{"compound": "TlAu₃I₄", "space_group": "P1̄", "method": "r2SCAN", "formation energy [eV atom⁻¹]": -0.23}
{"compound": "rhombohedral VI₃", "method": "r²SCAN+rVV10", "formation energy [eV atom⁻¹]": -0.69, "measured": "formation enthalpy -67 kcal/mol, or -0.726 eV/atom (BiI3 type, 298 K)"}
{"compound": "post-aragonite CaCO3", "space_group": "Pmmn", "method": "r²SCAN+rVV10", "formation energy [eV atom⁻¹]": -2.35, "measured": "CaCO3 (marble (calcite), R-3c): formation enthalpy -1207 kJ/mol (298 K)"}
{"compound": "brownmillerite Ca₂CoFeO₅", "space_group": "Pnma", "method": "r²SCAN+U", "formation energy [eV atom⁻¹]": -2.29}
{"compound": "Li3Sc3Te2O12", "space_group": "R3", "method": "r²SCAN+rVV10", "formation energy [eV atom⁻¹]": -2.51}
{"compound": "Cs₃Rb(O₂)₂", "space_group": "C2", "method": "r2SCAN", "formation energy [eV atom⁻¹]": -1.12}
{"compound": "FeReO₅", "space_group": "Cmc2₁", "method": "r²SCAN+U", "formation energy [eV atom⁻¹]": -1.64}
{"compound": "NaH4BO4", "space_group": "I41/a", "method": "r²SCAN+rVV10", "formation energy [eV atom⁻¹]": -1.65, "measured": "NaH4BO4 (P-1): formation enthalpy -1.64 eV/atom (298 K)"}
{"compound": "GeSb₂O₆", "space_group": "P312", "method": "r²SCAN+rVV10", "formation energy [eV atom⁻¹]": -1.58}
{"compound": "BeFeF₅", "space_group": "C2/c", "method": "r²SCAN+U", "formation energy [eV atom⁻¹]": -2.99}
{"compound": "KMoF₄", "space_group": "P4/mbm", "method": "r2SCAN", "formation energy [eV atom⁻¹]": -2.73}
{"compound": "TiVNi4Be2", "space_group": "P4/mmm", "method": "r2SCAN", "formation energy [eV atom⁻¹]": -0.37}
{"compound": "OH₂ICl", "space_group": "Cm", "method": "r²SCAN+D4", "formation energy [eV atom⁻¹]": -0.69}
{"compound": "BaPtCl6", "space_group": "P-1", "system": "no spin", "method": "r²SCAN+rVV10", "formation energy [eV atom⁻¹]": -1.54, "measured": "BaPtCl6 (phase not stated): formation enthalpy -286.8 kcal/mol (298 K)"}
{"compound": "Cs₂SrBi₃", "space_group": "P6₃/mmc", "method": "PBE", "formation energy [eV atom⁻¹]": -0.49}
{"compound": "CsBi₂Br₇", "space_group": "P1̄", "method": "HSEsol", "formation energy [eV atom⁻¹]": -1.05}
{"compound": "TiB₁₂", "space_group": "Fm3̄m", "method": "PBE", "formation energy [eV atom⁻¹]": -0.10}
{"compound": "Li₃Ni₂CuSi₂", "space_group": "P4̄m2", "method": "r2SCAN", "formation energy [eV atom⁻¹]": -0.33}
{"compound": "MgSnN2", "space_group": "I-42d", "method": "r2SCAN", "formation energy [eV atom⁻¹]": -0.48}
{"compound": "Li₂MnSn", "space_group": "Fm3̄m", "method": "PBE", "formation energy [eV atom⁻¹]": -0.04}
{"compound": "HoRh2H2", "space_group": "P6/mmm", "method": "r2SCAN", "formation energy [eV atom⁻¹]": -0.55}
{"compound": "Ni₃S₂", "space_group": "Pc", "method": "r2SCAN", "formation energy [eV atom⁻¹]": -0.40, "measured": "Ni3S2 (R32): formation enthalpy -47.5 kcal/mol, or -0.412 eV/atom (298 K, H2-H2S equilibrium)"}
{"compound": "Mg₈O₇(OH)₂", "space_group": "Cm", "method": "r²SCAN+rVV10", "formation energy [eV atom⁻¹]": -2.66}
{"compound": "CsAgSe", "space_group": "Pnma", "method": "r²SCAN+rVV10", "formation energy [eV atom⁻¹]": -0.77}